Calculated properties

* Ru$_3$CoNiSi$_5$ (space group P4mm), at a pressure of 8 GPa: HSE calculated band gap 0.00 eV
* W$_3$Pd$_2$ (space group I4/mmm), in the Nb$_3$Pd$_2$ lattice: HSE calculated band gap 0.00 eV
* Hf$_4$CdC$_2$As (space group P-6m2): r²SCAN lattice constant a 3.351 Å, lattice parameter c 13.71 Å, mass density 11.53 g/cc, mean distance to the closest neighbouring atom 2.451 Å
* Pt$_5$S$_3$Se$_6$Te (space group P3m1): HSE density of electronic states g(E) within roughly 0.4 eV on either side of the Fermi level 0.195 states/eV per atom
* BiTe (space group Fm-3m), biaxial ε$_∥$ = -0.75%, (001) plane: GGA-PBEsol density of electronic states g(E) within roughly 0.2 eV on either side of the Fermi level 0.747 states/eV per atom, mean carrier speed at the Fermi energy 12.31 10⁵ m/s, E(ε) − E(0) 1.928 meV per atom, mean in-plane normal stress in the tension-positive convention -1.146 GPa
* Mg3Cd2ZnSe6 (space group P3m1): GGA-PBEsol (remark: doubtful) average ε$_∞$ 6.066, long-wavelength index of refraction (isotropic average) 2.463
* Fe$_2$Co$_5$Ni (space group I4/mmm), uniaxially strained by -3% along [001]: GGA-PBEsol average strain perpendicular to the loading direction 1.271 %
* infinite-layer SrCuO2 (space group P4/mmm), at 2 GPa: OFR2 calculated band gap 0.00 eV; vs measured: SrCuO2 (phase not stated) at ambient pressure: optical gap 1.8 eV